| Compound | Case | Method | Remark | Result |
|---|---|---|---|---|
| •Si≡(Ge,O,Si) dangling bond near the interface of the HfO2/SiO2/Si0.75Ge0.25(001) stack with the Si0.75Ge0.25 strained to Si | 0.6 Å into the Si0.75Ge0.25 from interface 1, the upper (001) face of Si0.75Ge0.25 against SiO2, total charge 0, reaction: Si-H + H′2 → Si-H′ + HH′ | r2SCAN + transition-state theory with a kT/h prefactor | one path at one site in one model; more than one step, with one saddle converged; the same calculation in HSE06 missed its lab check | log10(k_f/s⁻¹) with zero-point energy correction at 125 °C -9.4; log10(k_f/s⁻¹) with zero-point energy correction at 400 °C -0.1; log10 of the backward rate constant in s⁻¹, including ZPE correction, at 125 °C -14.0; log10 of the backward rate constant in s⁻¹, including ZPE correction, at 400 °C -2.8 |
| cyclo[CH2CH2CH2CH2CH2]* on W(110) | - | RPBE//rev-vdW-DF2 | the same calculation in rev-vdW-DF2 missed its lab check | adsorption energy E_ads (negative = bound) 0.31 eV; formation energy relative to CH4(g) and H2(g) 4.42 eV |
| thermal ALD of Rh on Rh(111) from [RhCl(CO)2]2, then CH3OH | doses: 10 Pa for 2 s then 100 Pa for 10 s, with 5 s purges | a mean-field microkinetic model on optB88-vdW//rev-vdW-DF2 (worse than guessing on published processes) | this model missed its lab check; the model has no sink for the precursor's carbon, so any that stays limits growth; no growth of Rh; that may be false, as this functional puts deposition too far uphill | net Rh GPC at 100 °C 0.00 atoms/nm²; net Rh GPC at 200 °C 0.012 atoms/nm² |
| dissociative (e,2e) ionization of gas-phase Al(SH)3 to SH⁺ and neutral Al(SH)2 | - | CCSD(T)//ωB97X-D3(BJ) | not checked against measurements | thermochemical threshold at 0 K 14.32 eV |
| gas-phase reaction PH2(SiH3) → PH2 + SiH3 | - | a collision-limit estimate on ωB97M(2)//PBE0-D3(BJ) | not checked against measurements | log10 of the upper limit to the high-pressure-limit rate constant (s⁻¹) at 200 °C -15.4; log10 of the upper limit to the high-pressure-limit rate constant (s⁻¹) at 300 °C -9.7; log10 of the upper limit to the high-pressure-limit rate constant (s⁻¹) at 400 °C -5.6 |
| amorphous indium gallium zinc oxide (In:Ga:Zn = 10:1:1 in atomic ratio) with interstitial hydrogen | per-site values, averaged | HSE06 | a learned potential made the glass; not checked against measurements; in r2SCAN it would probably ionise first at some sites | ΔE‡ of the lowest-barrier H hop among metals, defect charge -1 0.84 eV |
| decomposition of adsorbed Mo(NH2)I to adsorbed MoI and NH2 over the Mo/N-terminated (001) surface of β-Mo2N | - | harmonic transition-state theory on RPBE//rev-vdW-DF2 | the program warned about an electronic state | log₁₀ of the forward rate constant k_f (s⁻¹) at 200 °C 0.6; log₁₀ of the forward rate constant k_f (s⁻¹) at 300 °C 2.8; log₁₀ of the forward rate constant k_f (s⁻¹) at 400 °C 4.3 |
| intermediate formed during Si–N scission of the SiCN model cluster Si(CH2SiH3)(OH)2-NHSiH3 by aqueous HF | 3 further explicit waters, etchant at 1 mol/L, associative path; at this point: adduct | B3LYP-D4/C-PCM | - | Si–N(leaving group) distance 2.068 angstrom; Si–F distance to the incoming group 1.712 angstrom; angle of the new bond relative to the bond to the leaving group 174 ° |
| a shorted capacitor of polar (Pca21) Hf0.5Zr0.5O2 (111) between Rh(111) electrodes | 6 cation planes thick, ordered alloy, fcc Rh strained to fit the film, abrupt single-domain model, polarization counted from cubic fluorite, polarized from bottom to top, with one O vacancy just under cation plane 2 from the bottom (by its place in the cubic fluorite), on a site that is threefold in the bulk, one per 45 Å², neutral cell, planes counted from the interface that the polarization points away from | r2SCAN+rVV10 | not checked against measurements; the defect is spread over several sites | DOS(E_F) of cation plane 1 0.082 per eV per cation; DOS(E_F) of cation plane 2 0.0038 per eV per cation; DOS(E_F) of cation plane 3 0.00015 per eV per cation; DOS(E_F) of cation plane 4 0.00023 per eV per cation; DOS(E_F) of cation plane 5 0.0045 per eV per cation; DOS(E_F) of cation plane 6 0.081 per eV per cation |
| gaseous SrI⁺ | singlet, cation of: strontium monoiodide | ωB97X-D3(BJ) | - | distance between the strontium and iodine atoms 2.753 angstrom |
| amorphous In-Ga-Zn-O (In:Ga:Zn = 3:1:1) | O atom (bonded to 4 Zn; 3.07 Å from the defect) at interstitial H (charge +1; as a hydroxyl; nearest metals Zn at 2.4 Å, Zn at 2.4 Å, In at 2.6 Å, Zn at 2.8 Å and Zn at 2.9 Å) | r2SCAN | such values missed their lab check; a learned potential made the glass | ¹⁷O C_Q -0.34 MHz; quadrupole asymmetry parameter η 0.26 |
| amorphous SiO2 with 4.1 OH per nm² | reaction O-H* + Ru(EtCp)(dmpd) → O-Ru(EtCp)* + Hdmpd (Ru(EtCp)(dmpd) = (2,4-dimethylpentadienyl)(ethylcyclopentadienyl)ruthenium) at a full inhibitor layer of acetic acid (bound by AcOH + OH* → C2H3O2* + H2O; 3.4 per nm²), 1.45 nm² cell | HSE06-D3(BJ)//r2SCAN+rVV10 | not checked against measurements; crowded by its periodic images; from a constrained structure, not a true saddle; one patch of a glass that a learned potential made; the slab has a lower form | activation barrier relative to the adsorbed state 1.97 eV |
| zinc impurity at the (10-12)[1-210] symmetric tilt boundary in hexagonal close-packed ruthenium | on a Ru site at a distance of 2.9 Å from the grain boundary plane, 1 solute atom per 0.69 nm² of boundary | r2SCAN | this method missed its lab check | segregation energy ΔE_seg from a bulk Ru substitutional site (negative if bound) -0.22 eV |
| β-Ga2O3 | Ga-site Zn, tetrahedral Ga site, -1 charge state, free-carrier scattering neglected, defect concentration 1 × 10²⁰ cm⁻³, T = 300 K, RTA | PBEsol (partly with r2SCAN force constants) + T-matrix and Boltzmann transport | the same calculation in r2SCAN missed its lab check on dopants that give free carriers; the defect's scattering is probably a little low | phonon frequency at 50% thermal conductivity accumulation 2.2 THz; phonon mean free path (MFP) at which cumulative κ reaches 50% of the total 74 nm |
| Cl atom transfer from adsorbed SiCl3CH3 to the Si-terminated (112) surface of tetragonal MoSi2, leaving SiCl2CH3* | - | optB88-vdW//rev-vdW-DF2 | not checked against measurements | surface reaction energy ΔE, each adsorbate in its own cell -1.27 eV |
| isolated Si⁰–Cu⁰ atom pair | lowest potential curve found, separated-atom asymptote set to zero | scalar-relativistic r2SCAN | not checked against measurements | interaction energy ΔE_int at 1.1 Å 32.87 eV; interaction energy ΔE_int at 1.2 Å 20.31 eV; interaction energy ΔE_int at 1.3 Å 12.33 eV; interaction energy ΔE_int at 1.4 Å 7.101 eV; interaction energy ΔE_int at 1.5 Å 3.612 eV; interaction energy ΔE_int at 1.6 Å 1.140 eV |